Computed values

LuAlO3 (P63/mmc) | r2SCAN | calculated band gap: 4.20 eV
boron nitride (P-6m2) | G0W0 with spin-orbit coupling | calculated band gap: 6.09 eV; vs lab value: BN (phase not stated): band gap 6.4 eV (300 K, indirect)
disodium tellurite (P21/c) | DD-r2SCANH with spin-orbit coupling | calculated band gap: 5.60 eV
CsCuMoO4 (F-43m) | HSE06 | calculated band gap: 3.24 eV